With r2SCAN, we obtain for trigonal Al2VS4 (space group P3m1) a largest atom-resolved magnetic moment of 2.33 μ_B, a μ_0M_s of 0.00 T, a spin polarization ratio at the Fermi energy (absolute value) of 0.0 % and an energetic preference for ferromagnetism over the lowest-lying alternative ordering of -134 meV per magnetic atom.
Calculations on cubic Mn3Co3Si2 (space group Im-3m) with PBE yield a largest atom-resolved magnetic moment of 2.31 μ_B, a μ_0M_s of 0.00 T, a spin polarization ratio at the Fermi energy (absolute value) of 0.0 % and an energetic preference for ferromagnetism over the lowest-lying alternative ordering of -39 meV per magnetic atom.